First-principles data

| crystal | symmetry | theory | result |
|---|---|---|---|
| LiEuO2 | Pnma | r2SCAN meta-GGA | electron DOS effective mass 5.3 m_e; CB effective density of states at 300 K 3.1e+20 per cm³; energy separation to the next conduction band of the same spin 0.00 eV; ΔE from CBM to opposite-spin CBM 3.81 eV; m_h* 2.1 m_e; hole DOS mass m_dh 1.5 m_e |
| CsBa2YBr8 | P2/m | r2SCAN+rVV10 | electron DOS effective mass 2.3 m_e; CB effective density of states at 300 K 9e+19 per cm³; energy separation between the two lowest conduction bands 0.18 eV; m_h* 2.0 m_e; hole DOS mass m_dh 3.7 m_e; N_v at 300 K 1.8e+20 per cm³ |
| BiYSrBaO₆ | F4̄3m | r2SCAN meta-GGA | electron DOS effective mass 1.2 m_e; CB effective density of states at 300 K 3.2e+19 per cm³; energy separation between the two lowest conduction bands 2.37 eV; m_h* 2.2 m_e; hole DOS mass m_dh 6.8 m_e; N_v at 300 K 4.4e+20 per cm³ |
| BaY3F11 | P-1 | r2SCAN meta-GGA | electron DOS effective mass 6.4 m_e; CB effective density of states at 300 K 4.1e+20 per cm³; energy separation between the two lowest conduction bands 0.00 eV; hole DOS mass m_dh 21 m_e; N_v at 300 K 2.3e+21 per cm³; splitting of the top two valence bands 0.00 eV |
| MoNbCa₂O₆ | P2₁/c | r2SCAN+U | electron DOS effective mass 1.6 m_e; CB effective density of states at 300 K 5.1e+19 per cm³; energy separation to the next conduction band of the same spin 0.19 eV; m_h* 3.7 m_e; hole DOS mass m_dh 4.5 m_e; N_v at 300 K 2.4e+20 per cm³ |
| LiNa₂Br₃ | C2/m | r2SCAN+rVV10 | electron DOS effective mass 0.34 m_e; CB effective density of states at 300 K 4.9e+18 per cm³; energy separation between the two lowest conduction bands 1.36 eV; m_h* 2.2 m_e; hole DOS mass m_dh 6.3 m_e; N_v at 300 K 4e+20 per cm³ |
| K2NbCl6 | P4/mnc | r2SCAN+rVV10 | electron DOS effective mass 2.2 m_e; CB effective density of states at 300 K 8e+19 per cm³; energy separation to the next conduction band of the same spin 0.00 eV; ΔE from CBM to opposite-spin CBM 0.44 eV; m_h* 2.7 m_e; hole DOS mass m_dh 1.8 m_e |
| InHCl | I4/mmm | r2SCAN+rVV10 | electron DOS effective mass 3.0 m_e; CB effective density of states at 300 K 1.3e+20 per cm³; energy separation between the two lowest conduction bands 0.10 eV; m_h* 1.7 m_e; hole DOS mass m_dh 5.8 m_e; N_v at 300 K 3.5e+20 per cm³ |
| CaGaF5 | P212121 | r2SCAN meta-GGA | electron DOS effective mass 0.62 m_e; CB effective density of states at 300 K 1.2e+19 per cm³; energy separation between the two lowest conduction bands 0.50 eV; m_h* 17 m_e; hole DOS mass m_dh 16 m_e; N_v at 300 K 1.6e+21 per cm³ |
| C₁₂H₁₈Cd₃N₁₂O₂S₄ | P1̄ | r2SCAN+rVV10 | electron DOS effective mass 2.1 m_e; CB effective density of states at 300 K 7.4e+19 per cm³; energy separation between the two lowest conduction bands 0.10 eV; m_h* 5.7 m_e; hole DOS mass m_dh 5.2 m_e; N_v at 300 K 2.9e+20 per cm³ |
| Mn₃Ba₅O₁₂F | P6₃/m | r2SCAN+U | electron DOS effective mass 5.1 m_e; CB effective density of states at 300 K 2.9e+20 per cm³; energy separation to the next conduction band of the same spin 0.00 eV; ΔE from CBM to opposite-spin CBM 0.06 eV; m_h* 9.4 m_e; hole DOS mass m_dh 6.2 m_e |
| PuK₃Cs₂O₆ | C2/m | r2SCAN meta-GGA | electron DOS effective mass 11 m_e; CB effective density of states at 300 K 9.4e+20 per cm³; energy separation to the next conduction band of the same spin 0.00 eV; ΔE from CBM to opposite-spin CBM 0.17 eV; m_h* 7.0 m_e; hole DOS mass m_dh 9.5 m_e |
| Na₂RbB₆O₁₀Cl | P2₁2₁2₁ | r2SCAN meta-GGA | electron DOS effective mass 0.55 m_e; CB effective density of states at 300 K 1e+19 per cm³; energy separation between the two lowest conduction bands 0.69 eV; m_h* 8.6 m_e; hole DOS mass m_dh 12 m_e; N_v at 300 K 9.9e+20 per cm³ |
| Mo₂MgO₅ | Cmcm | r2SCAN+U | electron DOS effective mass 6.5 m_e; CB effective density of states at 300 K 4.2e+20 per cm³; energy separation to the next conduction band of the same spin 0.00 eV; m_h* 4.8 m_e; hole DOS mass m_dh 7.3 m_e; N_v at 300 K 5e+20 per cm³ |
| C11H20PPd | P-1 | r2SCAN+rVV10 | electron DOS effective mass 4.7 m_e; CB effective density of states at 300 K 2.6e+20 per cm³; energy separation between the two lowest conduction bands 1.09 eV; m_h* 14 m_e; hole DOS mass m_dh 9.0 m_e; N_v at 300 K 6.8e+20 per cm³ |
| CuAuAl2Se4 | I-42m | r2SCAN meta-GGA | electron DOS effective mass 0.13 m_e; CB effective density of states at 300 K 1.2e+18 per cm³; energy separation between the two lowest conduction bands 1.45 eV; m_h* 0.85 m_e; hole DOS mass m_dh 1.6 m_e; N_v at 300 K 4.9e+19 per cm³ |